First-principles data

## neptunium fluoride NpF4 (C2/c, No. 15)
DFT (r2SCAN) results
electron mass (at 17° from the normal to the ab plane): 15 m_e
electron mass (along b): 25 m_e

## Cd(NH3)2Cl2 (C2/m, No. 12)
r²SCAN+rVV10 results
electron mass (at 29° from [101]): 0.37 m_e
electron mass (across that direction): 0.40 m_e

## Ba3Si6O9N4 (P3, No. 143)
DFT (r2SCAN) results
electron mass (in the ab plane): 0.48 m_e
electron mass (along c): 0.42 m_e

## C18H42B20 (P-1, No. 2)
r²SCAN+rVV10 results
electron mass (at 9° from [011]): 5.4 m_e
electron mass (at 21° from [1−11]): 47 m_e
electron mass (at 21° from the normal to the bc plane): 47 m_e

## holmium telluride Ho2Te3 (Fddd, No. 70)
r²SCAN+rVV10 results
electron mass (along a): 0.31 m_e
electron mass (along c): 0.31 m_e
electron mass (along b): 0.34 m_e

## ordered Mg0.5Hg0.5Se (I-42d, No. 122)
r²SCAN+rVV10 results
electron mass (in the ab plane): 0.14 m_e
electron mass (along c): 0.15 m_e

## barium tin sulfide Ba2SnS4 (P2_1/c, No. 14)
r²SCAN+rVV10 results
electron mass (at 6° from [101]): 0.40 m_e
electron mass (along b): 0.50 m_e
electron mass (at 15° from [10−1]): 0.80 m_e

## cesium magnesium bismuth antimonide Cs2Mg2BiSb (P4mm, No. 99)
r²SCAN+rVV10 results
electron mass (in the ab plane): 0.24 m_e
electron mass (along c): 1.1 m_e

## lithium cobalt bromide LiCoBr3 (Ama2, No. 40)
r²SCAN+U+rVV10 results
electron mass (along c): 4.3 m_e
electron mass (along a): 26 m_e

## SrGdCuTe2S (Cmcm, No. 63)
r²SCAN+rVV10 results
electron mass (along a): 0.28 m_e
electron mass (along b): 0.64 m_e
electron mass (along c): 1.0 m_e

## thallium silver neptunium sulfide Tl2AgNp3S8 (Cm, No. 8)
r²SCAN+rVV10 results
electron mass (along b): 0.68 m_e
electron mass (at 28° from [101]): 9.2 m_e
electron mass (at 6° from [10−1]): 29 m_e

## C16H17BrClNO2 (P-1, No. 2)
r²SCAN+rVV10 results
electron mass (at 12° from b): 1.8 m_e
electron mass (at 25° from the normal to the bc plane): 6.1 m_e
electron mass (at 21° from [1−11]): 16 m_e

## LaBiO2Se (P2_1/m, No. 11)
DFT (r2SCAN) results
electron mass (along b): 0.51 m_e
electron mass (at 4° from the normal to the bc plane): 1.2 m_e
electron mass (at 4° from c): 2.1 m_e

## Cs2MnAuCl6 (I4/mmm)
r²SCAN+U+rVV10 results
electron mass (in the ab plane): 0.37 m_e
electron mass (along c): 36 m_e

## Mn2Si2O7 (Cmcm)
r²SCAN+U results
electron mass (along c): 1.5 m_e
electron mass (along b): 3.3 m_e
electron mass (along a): 4.5 m_e

## sodium barium antimonide NaBaSb (P-62m, No. 189)
r²SCAN+rVV10 results
electron mass (in the ab plane): 0.85 m_e
electron mass (along c): 0.17 m_e

## cesium promethium magnesium telluride CsPmMgTe3 (P2_1/m, No. 11)
r²SCAN+rVV10 results
electron mass (along b): 0.26 m_e
electron mass (at 2° from a): 0.80 m_e
electron mass (at 2° from the normal to the ab plane): 5.4 m_e

## actinium cobalt iridium oxide AcCoIrO6 (P312, No. 149)
r²SCAN+U results
electron mass (in the ab plane): 2.4 m_e

## Hg2GeS4 (I-42m)
r²SCAN+rVV10 results
electron mass (in the ab plane): 0.17 m_e
electron mass (along c): 0.27 m_e

## CIF3 (Cmce, No. 64)
r²SCAN+rVV10 results
electron mass (along a): 4.9 m_e
electron mass (along b): 5.9 m_e
electron mass (along c): 28 m_e

## C12H12AgN3O3S (P-1, No. 2)
r²SCAN+rVV10 results
electron mass (at 9° from [1−11]): 2.9 m_e
electron mass (at 23° from [1−1−1]): 12 m_e
electron mass (at 28° from [11−1]): 28 m_e

## Tl2PaSb2S6 (C2/m, No. 12)
r²SCAN+rVV10 results
electron mass (at 19° from a): 0.36 m_e
electron mass (at 19° from the normal to the ab plane): 1.1 m_e
electron mass (along b): 1.7 m_e

## CsLiMgS2 (C2/m)
r²SCAN+rVV10 results
electron mass (along b): 0.33 m_e
electron mass (at 13° from [10−1]): 0.38 m_e
electron mass (at 4° from [101]): 0.68 m_e

## cesium thallium manganese bromide CsTlMnBr4 (P2_1/m, No. 11)
r²SCAN+U+rVV10 results
electron mass (at 2° from a): 0.71 m_e
electron mass (along b): 0.78 m_e
electron mass (at 2° from the normal to the ab plane): 6.0 m_e

## RbNaHfF6 (P-31c)
DFT (r2SCAN) results
electron mass (in the ab plane): 0.61 m_e
electron mass (along c): 0.63 m_e

## magnesium scandium vanadium sulfide Mg2Sc3VS8 (R-3m, No. 166)
DFT (r2SCAN) results
electron mass (in the ab plane): 2.7 m_e
electron mass (along c): 1.5 m_e

## Gd3InO6 (R-3)
DFT (r2SCAN) results
electron mass (in the ab plane): 0.48 m_e
electron mass (along c): 0.56 m_e

## CsRbNbI6 (C2)
r²SCAN+rVV10 results
electron mass (along b): 1.6 m_e
electron mass (at 12° from [101]): 2.4 m_e
electron mass (along [10−1]): 3.2 m_e

## Ba2P2S6 (P2_1/c, No. 14)
r²SCAN+rVV10 results
electron mass (at 25° from the normal to the ab plane): 0.85 m_e
electron mass (along b): 1.7 m_e
electron mass (at 25° from a): 2.4 m_e

## BaHI3O9 (P2_1/c, No. 14)
DFT (r2SCAN) results
electron mass (at 8° from [10−1]): 1.1 m_e
electron mass (along b): 2.3 m_e
electron mass (at 20° from the normal to the bc plane): 5.1 m_e

## calcium bismuth fluoride Ca2BiF (P4/nmm, No. 129)
DFT (r2SCAN) results
electron mass (in the ab plane): 0.62 m_e

## C8H8Br2O2 (P21/c)
r²SCAN+rVV10 results
electron mass (at 12° from the normal to the bc plane): 1.1 m_e
electron mass (along b): 1.9 m_e
electron mass (at 12° from c): 19 m_e